Computed values

A neutral vacant selenium site in luberoite (Pt₅Se₄) was studied in r2SCAN meta-GGA, where its change in net spin moment caused by a single vacancy equals 0.00 Bohr magnetons.

A neutral vacant oxygen site in Lu₂ZrO₅ (space group C2/c, no. 15) was studied in r2SCAN meta-GGA, where its change in net spin moment caused by a single vacancy equals 0.00 Bohr magnetons.

Within r2SCAN meta-GGA, a neutral N vacancy in Sc3Hf5N8 (space group R-3m) is found to have a change in net spin moment caused by a single vacancy of 0.00 Bohr magnetons.

Within r²SCAN0, a neutral vacant oxygen site in alpha-strontium metasilicate is found to have a change in net spin moment caused by a single vacancy of 0.00 Bohr magnetons.

A neutral N vacancy in Sc5HfN5 (space group C2/m) was studied in r2SCAN meta-GGA, where its change in net spin moment caused by a single vacancy equals 0.00 Bohr magnetons.

A neutral vacant iridium site in Sc₅Ir₃ (space group P6₃/mcm, no. 193) was studied in r2SCAN meta-GGA, where its change in net spin moment caused by a single vacancy equals 0.13 Bohr magnetons.

A neutral vacant zinc site in MgZn₃Se₄ (space group I4̄2m, no. 121) was studied in r2SCAN meta-GGA, where its change in net spin moment caused by a single vacancy equals 1.93 Bohr magnetons.

Within r²SCAN+rVV10, a neutral vacant silver site in Tl₅Ag₄Te₄ (space group I4/m, no. 87) is found to have a change in net spin moment caused by a single vacancy of 0.00 Bohr magnetons.

Within r2SCAN meta-GGA, a neutral vacant tungsten site in Sc₂WO₆ (space group Pbcn, no. 60) is found to have a change in net spin moment caused by a single vacancy of 0.00 Bohr magnetons.

Within r²SCAN+U, a neutral vacant nickel site in SrNi₄O₈ (space group R3̄m, no. 166) is found to have a change in net spin moment caused by a single vacancy of 0.00 Bohr magnetons.

Within HSE06 hybrid DFT, a neutral vacant selenium site in Zn₂GeSe₄ (space group I4̄, no. 82) is found to have a change in net spin moment caused by a single vacancy of 0.00 Bohr magnetons.

A neutral vacant cadmium site in Cd₃BeSe₄ (space group I4̄2m, no. 121) was studied in r²SCAN+rVV10, where its change in net spin moment caused by a single vacancy equals 0.00 Bohr magnetons.

Within r2SCAN meta-GGA, a neutral vacant zinc site in BaIrZn₃ (space group Imma, no. 74) is found to have a change in net spin moment caused by a single vacancy of 0.00 Bohr magnetons.

Within r2SCAN meta-GGA, a neutral vacant zinc site in wurtzite-derived Zn₃WN₄ (remark: unsure) is found to have a change in net spin moment caused by a single vacancy of 0.00 Bohr magnetons.

A neutral vacant nitrogen site in MgHf₂N₃ (space group Pnma, no. 62) was studied in r2SCAN meta-GGA, where its change in net spin moment caused by a single vacancy equals 0.00 Bohr magnetons.

Within r2SCAN meta-GGA, a neutral vacant oxygen site in PbTi₂O₆ (space group C2/m, no. 12) is found to have a change in net spin moment caused by a single vacancy of 0.00 Bohr magnetons.